A beryllium interstitial in As1 Be2 Ge2 P3 (C2, no. 5) was studied in the study of a defect in DD-RSH-CAM (with r2SCAN's lattice and size correction), where its DD-RSH-CAM donor transition level below the conduction band minimum equals 0.47 eV and its DD-RSH-CAM depth of the defect's deepest level from the nearer band edge equals 0.71 eV.

Within a hydrogen-like model (on r2SCAN+rVV10's band mass), a strontium interstitial in antiperovskite Sr$_{3}$GeO (Pnma, no. 62) (remark: a hydrogen-like estimate) is found to have a DD-RSH-CAM donor transition level below the conduction band minimum of 0.00 eV and a DD-RSH-CAM depth of the defect's deepest level from the nearer band edge of 0.02 eV.

Within the study of a defect in DD-RSH-CAM (with r2SCAN's lattice and size correction), boron on the germanium site in Ag2 Cd1 Ge1 S4 (Pna2$_{1}$, no. 33) is found to have a DD-RSH-CAM donor transition level below the conduction band minimum of 1.74 eV, a defect acceptor ionization energy E$_{A}$ − E$_{V}$ from DD-RSH-CAM of 0.98 eV and a DD-RSH-CAM depth of the defect's deepest level from the nearer band edge of 0.98 eV.

Magnesium on the gallium site in beta-Ga$_{2}$O$_{3}$ (C2/m, no. 12) was studied in the study of a defect in DD-RSH-CAM (with r2SCAN's lattice and size correction), where its DD-RSH-CAM donor transition level below the conduction band minimum equals 4.42 eV, its defect acceptor ionization energy E$_{A}$ − E$_{V}$ from DD-RSH-CAM equals 2.20 eV and its DD-RSH-CAM depth of the defect's deepest level from the nearer band edge equals 2.20 eV.

Within the study of a defect in DD-RSH-CAM (with r2SCAN's lattice and size correction), the cadmium interstitial in Mg2 S2 Se1 Zn1 (Cmc2$_{1}$, no. 36) is found to have a DD-RSH-CAM donor transition level below the conduction band minimum of 1.38 eV and a DD-RSH-CAM depth of the defect's deepest level from the nearer band edge of 1.65 eV.

The silver interstitial in O1 Zn1 was studied in a hydrogen-like model (on r2SCAN's band mass) (remark: a hydrogen-like estimate), where its DD-RSH-CAM donor transition level below the conduction band minimum equals 0.03 eV.

Interstitial Zn in Sn3F8 (P21/c) was studied in the study of a defect in DD-RSH-CAM (with r2SCAN+rVV10's lattice and size correction), where its DD-RSH-CAM donor transition level below the conduction band minimum equals 2.94 eV and its DD-RSH-CAM depth of the defect's deepest level from the nearer band edge equals 2.94 eV.

Within the study of a defect in DD-RSH-CAM (with r2SCAN's lattice and size correction), the fluorine interstitial in As4 Cd1 Mg1 Si2 (I$\bar{4}$, no. 82) is found to have a DD-RSH-CAM donor transition level below the conduction band minimum of 1.32 eV, a defect acceptor ionization energy E$_{A}$ − E$_{V}$ from DD-RSH-CAM of 0.61 eV and a DD-RSH-CAM depth of the defect's deepest level from the nearer band edge of 0.61 eV.

Within the study of a defect in DD-RSH-CAM (with r2SCAN+rVV10's lattice and size correction), the nitrogen interstitial in Ga2 Ge1 I8 (C2/m, no. 12) is found to have a DD-RSH-CAM donor transition level below the conduction band minimum of 3.13 eV, a defect acceptor ionization energy E$_{A}$ − E$_{V}$ from DD-RSH-CAM of 1.25 eV and a DD-RSH-CAM depth of the defect's deepest level from the nearer band edge of 1.25 eV.

Within the study of a defect in DD-RSH-CAM (with r2SCAN+rVV10's lattice and size correction), the chlorine interstitial in realgar (As$_{4}$S$_{4}$) is found to have a DD-RSH-CAM donor transition level below the conduction band minimum of 1.94 eV, a defect acceptor ionization energy E$_{A}$ − E$_{V}$ from DD-RSH-CAM of 1.14 eV and a DD-RSH-CAM depth of the defect's deepest level from the nearer band edge of 1.14 eV.

Within the study of a defect in DD-RSH-CAM (in r2SCAN's lattice), B on Ge's site in GeSiO4 (P3121) is found to have a DD-RSH-CAM donor transition level below the conduction band minimum of 6.83 eV, a defect acceptor ionization energy E$_{A}$ − E$_{V}$ from DD-RSH-CAM of 4.29 eV and a DD-RSH-CAM depth of the defect's deepest level from the nearer band edge of 4.29 eV.

Potassium on the barium site in Ba3 Mo2 O9 (R$\bar{3}$c, no. 167) was studied in the study of a defect in DD-RSH-CAM (with r2SCAN's lattice and size correction), where its DD-RSH-CAM donor transition level below the conduction band minimum equals 4.00 eV, its defect acceptor ionization energy E$_{A}$ − E$_{V}$ from DD-RSH-CAM equals 2.11 eV and its DD-RSH-CAM depth of the defect's deepest level from the nearer band edge equals 2.11 eV.

Lithium on the cadmium site in Cd1 Mg2 S2 Se1 (Cmc2$_{1}$, no. 36) was studied in the study of a defect in DD-RSH-CAM (with r2SCAN+rVV10's lattice and size correction), where its DD-RSH-CAM donor transition level below the conduction band minimum equals 2.94 eV, its defect acceptor ionization energy E$_{A}$ − E$_{V}$ from DD-RSH-CAM equals 1.34 eV and its DD-RSH-CAM depth of the defect's deepest level from the nearer band edge equals 1.34 eV.

Within the study of a defect in DD-RSH-CAM (with r2SCAN+rVV10's lattice and size correction), interstitial Br in S8O (Pca21) is found to have a DD-RSH-CAM donor transition level below the conduction band minimum of 2.19 eV, a defect acceptor ionization energy E$_{A}$ − E$_{V}$ from DD-RSH-CAM of 2.25 eV and a DD-RSH-CAM depth of the defect's deepest level from the nearer band edge of 2.19 eV.

Within the study of a defect in DD-RSH-CAM (with r2SCAN+rVV10's lattice and size correction), a vacant indium site in luzonite-type In$_{0.25}$Ga$_{0.75}$As is found to have a DD-RSH-CAM donor transition level below the conduction band minimum of 0.66 eV, a defect acceptor ionization energy E$_{A}$ − E$_{V}$ from DD-RSH-CAM of 0.48 eV and a DD-RSH-CAM depth of the defect's deepest level from the nearer band edge of 0.53 eV.

The zinc interstitial in wurtzite CdS (P6$_{3}$mc, no. 186) was studied in the study of a defect in DD-RSH-CAM (with r2SCAN+rVV10's lattice and size correction), where its DD-RSH-CAM donor transition level below the conduction band minimum equals 0.29 eV and its DD-RSH-CAM depth of the defect's deepest level from the nearer band edge equals 0.54 eV.

A tin antisite on the zinc site in Ge1 P4 Sn1 Zn2 (I$\bar{4}$, no. 82) was studied in the study of a defect in DD-RSH-CAM (with r2SCAN's lattice and size correction), where its DD-RSH-CAM donor transition level below the conduction band minimum equals 0.15 eV and its DD-RSH-CAM depth of the defect's deepest level from the nearer band edge equals 0.76 eV.

Lithium on the lead site in O24 Pb8 Ti3 Zr5 (Pm, no. 6) was studied in the study of a defect in DD-RSH-CAM (in r2SCAN's lattice), where its DD-RSH-CAM donor transition level below the conduction band minimum equals 3.32 eV, its defect acceptor ionization energy E$_{A}$ − E$_{V}$ from DD-RSH-CAM equals 0.79 eV and its DD-RSH-CAM depth of the defect's deepest level from the nearer band edge equals 0.79 eV.

Within the study of a defect in DD-RSH-CAM (with r2SCAN's lattice and size correction), the fluorine interstitial in tetragonal CdP$_{2}$ is found to have a DD-RSH-CAM donor transition level below the conduction band minimum of 1.34 eV, a defect acceptor ionization energy E$_{A}$ − E$_{V}$ from DD-RSH-CAM of 0.86 eV and a DD-RSH-CAM depth of the defect's deepest level from the nearer band edge of 0.86 eV.

Within the study of a defect in DD-RSH-CAM (with r2SCAN+rVV10's lattice and size correction), Se on Al's site in beta-Al2Te3 (P21/c) is found to have a DD-RSH-CAM donor transition level below the conduction band minimum of 2.05 eV, a defect acceptor ionization energy E$_{A}$ − E$_{V}$ from DD-RSH-CAM of 0.94 eV and a DD-RSH-CAM depth of the defect's deepest level from the nearer band edge of 1.04 eV.

Within the study of a defect in DD-RSH-CAM (on r2SCAN's structures), an oxygen interstitial in Mg5 O6 Zn1 (C2/m, no. 12) is found to have a DD-RSH-CAM donor transition level below the conduction band minimum of 6.48 eV, a defect acceptor ionization energy E$_{A}$ − E$_{V}$ from DD-RSH-CAM of 5.68 eV and a DD-RSH-CAM depth of the defect's deepest level from the nearer band edge of 1.76 eV.

Within the study of a defect in DD-RSH-CAM (with r2SCAN+rVV10's lattice and size correction), Mg on Zn's site in Mg3ZnSe4 (P-43m) is found to have a DD-RSH-CAM donor transition level below the conduction band minimum of 3.96 eV and a DD-RSH-CAM depth of the defect's deepest level from the nearer band edge of 0.14 eV.

Within the study of a defect in DD-RSH-CAM (with r2SCAN's lattice and size correction), interstitial Mg in CuAu-ordered Ga2AsP (P-4m2) is found to have a DD-RSH-CAM donor transition level below the conduction band minimum of 0.16 eV and a DD-RSH-CAM depth of the defect's deepest level from the nearer band edge of 0.38 eV.

Within the study of a defect in DD-RSH-CAM (with r2SCAN+rVV10's lattice and size correction), a vacant oxygen site in β-Li$_{2}$BeSiO$_{4}$ is found to have a DD-RSH-CAM donor transition level below the conduction band minimum of 5.29 eV and a DD-RSH-CAM depth of the defect's deepest level from the nearer band edge of 5.29 eV.